Calculated properties

According to r2SCAN, Ti₆Sb₂P (space group P6̄2m, #189) has an unscreened Drude plasma frequency ħω_p of 1.94 eV, an unscreened plasma energy (minimum over polarisation directions) of 1.77 eV, a lowest volume plasmon energy E_p of 18.44 eV, a plasmonic FOM (−Re ε/Im ε) at 633 nm of 0.32, an opaque-surface solar absorptance α_sol of 43 % and a visible light transmittance of a 10 nm film of 30 %.

At the r2SCAN level, Ca2RhPd3Ge4 (space group P-4m2) shows an unscreened Drude plasma frequency ħω_p of 4.53 eV, an unscreened plasma energy (minimum over polarisation directions) of 2.31 eV, a lowest volume plasmon energy E_p of 13.95 eV, a plasmonic FOM (−Re ε/Im ε) at 633 nm of 0.61, an opaque-surface solar absorptance α_sol of 35 % and a visible light transmittance of a 10 nm film of 35 %.

At the r2SCAN level, V-phase Sc₂AlSi₂ shows an unscreened Drude plasma frequency ħω_p of 3.36 eV, a lowest volume plasmon energy E_p of 16.47 eV, an opaque-surface solar absorptance α_sol of 47 %, a visible light transmittance of a 10 nm film of 18 %, a bandwidth of hyperbolic dispersion of 0.00 eV and an average imaginary part of the interband relative permittivity (800–2500 nm) of 26.

At the r2SCAN level, Y3As2Se (space group P-3m1) shows an unscreened Drude plasma frequency ħω_p of 3.90 eV, an unscreened plasma energy (minimum over polarisation directions) of 3.18 eV, a lowest volume plasmon energy E_p of 1.39 eV, a transparency window width above the plasmon energy of 0.44 eV, an opaque-surface solar absorptance α_sol of 60 % and a visible light transmittance of a 10 nm film of 61 %.

According to r2SCAN, TaNiZn (space group P6̄2m, #189) has an unscreened Drude plasma frequency ħω_p of 3.84 eV, an unscreened plasma energy (minimum over polarisation directions) of 1.71 eV, a lowest volume plasmon energy E_p of 16.70 eV, an opaque-surface solar absorptance α_sol of 42 %, a visible light transmittance of a 10 nm film of 17 % and a bandwidth of hyperbolic dispersion of 0.00 eV.

According to r2SCAN, Ba3Ag2Zn3 (space group Cmcm) has an unscreened Drude plasma frequency ħω_p of 2.52 eV, an unscreened plasma energy (minimum over polarisation directions) of 1.98 eV, a lowest volume plasmon energy E_p of 7.51 eV, a plasmonic FOM (−Re ε/Im ε) at 633 nm of 1.0, an opaque-surface solar absorptance α_sol of 32 % and a visible light transmittance of a 10 nm film of 44 %.

At the r2SCAN level, La₆O₅N (space group C2/m, #12) shows an unscreened Drude plasma frequency ħω_p of 5.82 eV, an unscreened plasma energy (minimum over polarisation directions) of 5.60 eV, a lowest volume plasmon energy E_p of 2.66 eV, a transparency window width above the plasmon energy of 0.15 eV, a plasmonic FOM (−Re ε/Im ε) at 633 nm of 2.6 and an opaque-surface solar absorptance α_sol of 26 %.

According to r2SCAN, Sc₅RhZn₄ (space group P4/mmm, #123) has an unscreened Drude plasma frequency ħω_p of 4.69 eV, an unscreened plasma energy (minimum over polarisation directions) of 4.26 eV, a lowest volume plasmon energy E_p of 13.15 eV, a plasmonic FOM (−Re ε/Im ε) at 633 nm of 0.04, an opaque-surface solar absorptance α_sol of 47 % and a visible light transmittance of a 10 nm film of 33 %.

According to r2SCAN, LaMgAuGa (space group F4̄3m, #216) has an unscreened Drude plasma frequency ħω_p of 5.34 eV, a lowest volume plasmon energy E_p of 12.59 eV, a plasmonic FOM (−Re ε/Im ε) at 633 nm of 0.79, an opaque-surface solar absorptance α_sol of 35 %, a visible light transmittance of a 10 nm film of 31 % and an average imaginary part of the interband relative permittivity (800–2500 nm) of 34.

At the r2SCAN level, Hf₂ZrNb (space group P4/mmm, #123) shows an unscreened Drude plasma frequency ħω_p of 4.82 eV, an unscreened plasma energy (minimum over polarisation directions) of 4.29 eV, a lowest volume plasmon energy E_p of 18.24 eV, a plasmonic FOM (−Re ε/Im ε) at 633 nm of 0.71, an opaque-surface solar absorptance α_sol of 35 % and a visible light transmittance of a 10 nm film of 40 %.

According to r2SCAN, Pd3CuZn4 (space group P4/mmm) has an unscreened Drude plasma frequency ħω_p of 6.96 eV, an unscreened plasma energy (minimum over polarisation directions) of 6.78 eV, a lowest volume plasmon energy E_p of 12.29 eV, a plasmonic FOM (−Re ε/Im ε) at 633 nm of 1.4, an opaque-surface solar absorptance α_sol of 27 % and a visible light transmittance of a 10 nm film of 43 %.

According to r2SCAN, Pt₇Al₂Sn (space group I4/mmm, #139) has an unscreened Drude plasma frequency ħω_p of 3.84 eV, an unscreened plasma energy (minimum over polarisation directions) of 3.23 eV, a lowest volume plasmon energy E_p of 17.38 eV, a plasmonic FOM (−Re ε/Im ε) at 633 nm of 0.24, an opaque-surface solar absorptance α_sol of 36 % and a visible light transmittance of a 10 nm film of 18 %.

According to r2SCAN, Ca₂PtCu₃Al₄ (space group P4̄m2, #115) has an unscreened Drude plasma frequency ħω_p of 5.37 eV, an unscreened plasma energy (minimum over polarisation directions) of 3.76 eV, a lowest volume plasmon energy E_p of 13.50 eV, a plasmonic FOM (−Re ε/Im ε) at 633 nm of 0.99, an opaque-surface solar absorptance α_sol of 26 % and a visible light transmittance of a 10 nm film of 36 %.

According to r2SCAN, YCuZn₆ (space group R3̄m, #166) has an unscreened Drude plasma frequency ħω_p of 5.57 eV, an unscreened plasma energy (minimum over polarisation directions) of 4.03 eV, a lowest volume plasmon energy E_p of 13.30 eV, a plasmonic FOM (−Re ε/Im ε) at 633 nm of 0.61, an opaque-surface solar absorptance α_sol of 30 % and a visible light transmittance of a 10 nm film of 28 %.

According to r2SCAN, TiPt₂Au (space group Pmmn, #59) has an unscreened Drude plasma frequency ħω_p of 4.39 eV, an unscreened plasma energy (minimum over polarisation directions) of 3.05 eV, a lowest volume plasmon energy E_p of 11.61 eV, an opaque-surface solar absorptance α_sol of 42 %, a visible light transmittance of a 10 nm film of 16 % and a bandwidth of hyperbolic dispersion of 0.00 eV.

According to r2SCAN+U+rVV10, Li4MnBr6F (space group F-43m) has an unscreened Drude plasma frequency ħω_p of 0.93 eV, a lowest volume plasmon energy E_p of 1.36 eV, a transparency window width above the plasmon energy of 2.94 eV, an opaque-surface solar absorptance α_sol of 88 %, a visible light transmittance of a 10 nm film of 95 % and an average imaginary part of the interband relative permittivity (800–2500 nm) of 2.8.